Formula & Case & Functional & Remark & Result \\
\hline
perovskite SrZrO3 with 1 Zn for Zr and 2 Ta for Zr in 8 formula units & lowest arrangement found, stress-free, space group P-1, pseudocubic axes a ≤ b ≤ c, single domain at 0 K and fixed strain & DFT (LDA) & the same calculation in r2SCAN+rVV10 missed its lab check & mean zero-frequency dielectric permittivity ε(0) 37.4; εa(0) 34.3; b-axis static dielectric constant 40.3; static εr along c 37.6 \\
tetragonal (P42/nmc) Hf0.5Zr0.5O2 with Tm on 6.25% of the cation sites and compensating vacancies on 1.56% of the O sites & stress-free, one quasi-random Hf15Zr15Tm2O63 cell & DFT (LDA) & the same calculation in r2SCAN+rVV10 missed its lab check & orientationally averaged static dielectric constant, clamped cell 38.6; lowest principal static dielectric constant at constant strain 22.5; intermediate principal component of the static permittivity tensor (clamped) 44.1; largest principal static relative permittivity ε^S 49.1 \\
tetragonal (P42/nmc) HfO2 co-doped with 9.38 at.% Ga and 9.38 at.% V (cation basis) & unstressed, disorder represented by a single Hf26Ga3V3O64 quasirandom cell & hybrid DFT (HSE06) & the same calculation in r2SCAN+rVV10 missed its lab check; the tetragonal cell is distorted, and is tetragonal only on average & orientationally averaged static dielectric constant, clamped cell 25.9; lowest principal static dielectric constant at constant strain 17.3; intermediate principal component of the static permittivity tensor (clamped) 26.1; largest principal static relative permittivity ε^S 34.3 \\
KNbO3 (perovskite) & (110) film coherently strained by 0% in plane, R3m, pseudocubic frame with a ≤ b, monodomain at 0 K and fixed strain & r²SCAN+rVV10 with PBEsol's Born charges and ε∞ & this method missed its lab check; the cell is polar, so this may be a frozen ferroelectric's response; one mode may be slightly unstable & mean zero-frequency dielectric permittivity ε(0) 41.3; out-of-plane static dielectric constant 34.1; εa(0) 41.0; b-axis static dielectric constant 41.0; static εr along c 41.9 \\
RP-phase Ca4Ti3O10 & film orientation: (001), biaxial strain: 0%, SG: P21/c, axes: ideal RP cell, a ≤ b, T: 0 K, single domain, constant strain & DFT (LDA) & the same calculation in r2SCAN+rVV10 missed its lab check; the Ruddlesden-Popper cell can't hold tilts that may lower it & mean zero-frequency dielectric permittivity ε(0) 85.3; out-of-plane static dielectric constant 31.6; εa(0) 112; b-axis static dielectric constant 112; static εr along c 31.6 \\
charge-compensated Zn-doped tetragonal Hf0.5Zr0.5O2 (P42/nmc) with Zn on 3.12% of cation sites and vacancies on 1.56% of O sites & lattice-matched to the polar phase's (111) plane under +2% biaxial strain, own minimum-energy orientation, cation disorder from a single Zr16Hf15ZnO63 SQS & r²SCAN+rVV10 & this method missed its lab check; the tetragonal cell is distorted, and is tetragonal only on average & orientationally averaged static dielectric constant, clamped cell 35.5; static permittivity normal to the film at fixed strain, with its fourfold axis at about 55° to the film's normal 30.3; lowest principal static dielectric constant at constant strain 20.1; intermediate principal component of the static permittivity tensor (clamped) 41.7; largest principal static relative permittivity ε^S 44.8 \\
PbTiO3 (perovskite, 8 f.u. cell, 2 Zr in place of Ti) & constant-strain, single-domain values at 0 K for one stress-free quasirandom P4mm structure, pseudocubic axes ordered a ≤ b ≤ c & r²SCAN+rVV10 with PBEsol's Born charges and ε∞ & this method missed its lab check; functionals give different forms of the perovskite cell; the cell is polar, so this may be a frozen ferroelectric's response & mean zero-frequency dielectric permittivity ε(0) 90.2; εa(0) 124; b-axis static dielectric constant 124; static εr along c 22.2 \\
P21/c monoclinic phase of HfO2 with Ho dopants at 18.8% of cation sites and charge-neutralizing O vacancies at 4.69% of sites & unstressed, disorder represented by a single Hf26Ho6O61 quasirandom cell & hybrid DFT (HSE06) & - & orientationally averaged static dielectric constant, clamped cell 16.5; lowest principal static dielectric constant at constant strain 14.8; intermediate principal component of the static permittivity tensor (clamped) 16.9; largest principal static relative permittivity ε^S 17.8 \\